First-principles data

- Nd$_{2}$Ge$_{2}$O$_{7}$ (Fd$\bar{3}$m, No. 227), neutral O vacancy (V$_\text{O}$): r2SCAN (remark: 4f moments left out) vacancy-induced change in total magnetic moment 0.00 μB
- Mg$_{5}$Tl$_{2}$In$_{12}$Si$_{5}$As$_{4}$P$_{20}$ (I$\bar{4}$, No. 82), neutral Mg vacancy (V$_\text{Mg}$): r2SCAN vacancy-induced change in total magnetic moment 1.22 μB
- Co$_{2}$Pt$_{5}$Cu (I4/mmm, No. 139), neutral Co vacancy (V$_\text{Co}$): r2SCAN vacancy-induced change in total magnetic moment -2.22 μB
- Li3VO4 (Pmn21), neutral O vacancy: r2SCAN+U vacancy-induced change in total magnetic moment 0.00 μB
- Ba$_{3}$MgTiWO$_{9}$ (P6$_{3}$mc, No. 186), neutral O vacancy (V$_\text{O}$): r2SCAN vacancy-induced change in total magnetic moment 0.00 μB
- NaLa$_{2}$Pt$_{3}$As$_{3}$ (R$\bar{3}$c, No. 167), neutral La vacancy (V$_\text{La}$): r2SCAN vacancy-induced change in total magnetic moment 0.00 μB
- RbRu$_{2}$O$_{6}$ (P$\bar{3}$1m, No. 162), neutral O vacancy (V$_\text{O}$): r2SCAN vacancy-induced change in total magnetic moment 0.65 μB
- BeAl$_{2}$SiN$_{4}$ (I$\bar{4}$, No. 82), neutral N vacancy (V$_\text{N}$): r2SCAN vacancy-induced change in total magnetic moment 1 μB
- Ag$_{5}$Ga$_{6}$O$_{12}$ (I$\bar{4}$, No. 82), neutral O vacancy (V$_\text{O}$): r2SCAN vacancy-induced change in total magnetic moment -1.66 μB
- Ba$_{8}$Fe$_{3}$GaS$_{16}$ (Pm, No. 6), neutral S vacancy (V$_\text{S}$): r2SCAN+rVV10 vacancy-induced change in total magnetic moment -0.87 μB
- CuCd$_{3}$InS$_{5}$ (P1, No. 1), neutral Cu vacancy (V$_\text{Cu}$): r2SCAN vacancy-induced change in total magnetic moment 0.00 μB
- InGaAs$_{2}$ (P$\bar{4}$2c, No. 112), neutral In vacancy (V$_\text{In}$): r2SCAN+rVV10 (remark: unsure) vacancy-induced change in total magnetic moment 0.00 μB